Computed values

clean W(110), reaction Hf(OiPr)4 → Hf(OiPr)3* + OiPr* (Hf(OiPr)4 = tetraisopropoxohafnium) at a full inhibitor layer of butanethiol (bound by BuSH → C4H9S* + ½ H2; 6.1 per nm²), 1.48 nm² cell by optB88-vdW//r2SCAN+rVV10 (remark: not checked against measurements; a structure isn't fully relaxed; from a constrained structure, not a true saddle) => transition-state energy (relative to the separated reactants) 8.20 eV, activation barrier (from the adsorbed state) 9.22 eV, shift of the transition-state energy by the inhibitor (inhibited less uninhibited surface, each at its best site) 11.26 eV
a-HfO$_2$ with an OH site density of 6.7 sites/nm², reaction O-H* + Hf(NMe2)4 → O-Hf(NMe2)3* + HNMe2 (Hf(NMe2)4 = tetrakis(dimethylamido)hafnium) at a full inhibitor layer of FC6H4NH2 (bound by FC6H4NH2 + OH* → C6H5NF* + H2O; 3.3 per nm²), 1.19 nm² cell by r2SCAN+rVV10 (remark: not checked against measurements; a surface atom is drawn up, over an unknown barrier; from a constrained structure, not a true saddle; one patch of a glass that a learned potential made; the inhibitors move aside, over an unknown barrier) => transition-state energy (relative to the separated reactants) 0.16 eV, activation barrier (from the adsorbed state) 1.02 eV, shift of the transition-state energy by the inhibitor (inhibited less uninhibited surface, each at its best site) 2.21 eV
bare Ru(10-10), reaction Hf(NMe2)4 → C8H23HfN4* + H* (by C-H scission; Hf(NMe2)4 = tetrakis(dimethylamido)hafnium) at a full inhibitor layer of (dimethylamino)trimethylsilane (bound by SiMe3(NMe2) → SiC5H14N* + ½ H2; 2.2 per nm²), 0.92 nm² cell by optB88-vdW//r2SCAN+rVV10 (remark: not checked against measurements; its electronic state is in doubt; r2SCAN+rVV10's magnetism here may be an artefact) => transition-state energy (relative to the separated reactants) -0.42 eV, shift of the transition-state energy by the inhibitor (inhibited less uninhibited surface, each at its best site) 3.39 eV, reaction energy (from the separated reactants to the adsorbed products) -0.72 eV